Sn_Si^{0} in ordered Sn0.5Si0.5O2 [Cmmm] (biaxial ε∥ = +0.8% on (001) ≡ {001}_tet, 24 atoms/cell) was studied in HSE06@PBE, where its computed width of the largest electronic gap close to EF equals 4.096 eV and its computed energy of the lowest unoccupied state relative to the highest occupied state equals 4.096 eV. Al4In2P3As3 [Cm] was studied in GGA-PBE, where its formation enthalpy equals -0.43 eV atom⁻¹. Within DFT-LDA, v_Mo^{0} in ordered W0.5Mo0.5Se0.5Te1.5 [P3m1] (24-atom host supercell, chemical potentials taken from the elemental phases) (remark: doubtful: it includes the strain energy of another functional's geometry) is found to have an E_f of 3.66 eV. Ge2SbInS5 [P3m1] was studied in HSE06@PBE, where its computed lowest direct band-gap energy E_dir equals 1.207 eV.